Simulation summary

interstitial H near the interface of amorphous Al2O3 on β-Ga2O3(-201) (4.0 Å into the β-Ga2O3 from interface 2, bonded to 1 O at charge +1, bonded to 2 Ga at charge -1) was studied in HISS (remark: one site in one model; the same calculation in HSE06 missed its lab check), where its (+1/-1) CTL referenced to the VBM of β-Ga2O3 equals 5.07 eV.